{"formula": "Mg4O3(OH)2", "sg": "P-3m1, trigonal", "xc": "r2SCAN+rVV10", "volumetric mass density [g/cm^3]": 3.18, "decomposition energy ΔEd (compound minus competing phases) [meV per atom]": 13, "cohesive energy [eV atom⁻¹]": 4.88}
{"formula": "Ag3SbSe2S2", "sg": "C2, monoclinic", "xc": "r2SCAN+rVV10", "bulk modulus K [GPa]": 39}
{"formula": "In2SiS3", "sg": "P-1", "xc": "HSE06", "net spin moment [μB per atom]": 0.00}
{"formula": "CaAs2", "sg": "Pna2_1, orthorhombic", "case": "(110) face", "xc": "r2SCAN", "ionization potential (IP) [eV]": 4.68}
{"formula": "YPtCu", "sg": "Pnma, orthorhombic", "xc": "the RPA on the bulk modulus (on r2SCAN's orbitals)", "bulk modulus in the random-phase approximation [GPa]": 112}
{"formula": "LaNiRhIn", "sg": "Pmma, orthorhombic", "xc": "r2SCAN+rVV10", "shear modulus μ [GPa]": 27.6, "E-modulus [GPa]": 75}
{"formula": "Fe14GaGe", "sg": "Cmmm, orthorhombic", "xc": "r2SCAN+DMFT at 600 K with a fixed double counting", "relative DMFT spectral weight of the magnetic ions at the poorer gap edge (taken as 0 for no gap or a gap set by a wide band) [%]": 0.00, "mean persistent Fe moment (DMFT) [μB]": 1.62}
{"formula": "TiIrZn", "sg": "P-3m1", "xc": "r2SCAN", "bulk modulus K [GPa]": 194}
{"formula": "YMoO3", "sg": "Pnma", "xc": "HSE06", "net spin moment [μB per atom]": 0.00}
{"formula": "Pb4Ti2Sb2O13", "sg": "Imm2, orthorhombic", "case": "(010) face", "xc": "r2SCAN+rVV10", "ionization potential (IP) [eV]": 6.17}
{"formula": "NiSc3AlS7", "sg": "P6_3, hexagonal", "xc": "HSE06", "theoretical direct band gap [eV]": 2.84}
{"formula": "alacranite (As8S9)", "case": "(20-1) face", "xc": "r2SCAN+rVV10", "E_surf [J/m^2]": 0.19}
{"formula": "GaAsO4 (gallium arsenate)", "sg": "C222_1, orthorhombic", "xc": "r2SCAN", "shear modulus μ [GPa]": 21, "E-modulus [GPa]": 46}
{"formula": "Cr5Ga", "sg": "Cmmm", "xc": "r2SCAN", "maximum atomic magnetic moment μ_max [μB]": 2.66, "magnetic polarization J [T]": 0.43, "magnitude of the spin polarization at the Fermi level [%]": 31}
{"formula": "RbNaZn3O4", "sg": "Cm, monoclinic", "xc": "r2SCAN", "volumetric mass density [g/cm^3]": 4.97, "decomposition energy ΔEd (compound minus competing phases) [meV per atom]": 8, "cohesive energy [eV atom⁻¹]": 3.53}
{"formula": "VO2 (vanadium dioxide)", "sg": "C2, monoclinic", "xc": "HSE06", "heat of formation [eV atom⁻¹]": -2.60, "measured": "VO2 (P21/c): formation enthalpy -2.486 eV/atom (298 K)"}